Computed values

When chalcopyrite lithium aluminum ditelluride is calculated with r2SCAN with spin-orbit coupling, the split-off energy of the valence edge in r2SCAN is 0.831 eV, the spin splitting at the valence edge in r2SCAN is 6 meV, the Rashba coefficient of the valence edge in r2SCAN is 0.21 eV Å, the share of the valence edge's spins on one axis in r2SCAN is 50 % and the overall share of the valence edge's spins on one axis in r2SCAN is 50 %.

When vacancy-ordered double perovskite potassium hexabromopalladate is calculated with r2SCAN with spin-orbit coupling, the split-off energy of the valence edge in r2SCAN is 0.283 eV, the spin splitting at the valence edge in r2SCAN is 0.000 meV, the Rashba coefficient of the valence edge in r2SCAN is 0.00 eV Å, the spin splitting at the conduction edge in r2SCAN is 0.000 meV and the Rashba coefficient of the conduction edge in r2SCAN is 0.00 eV Å.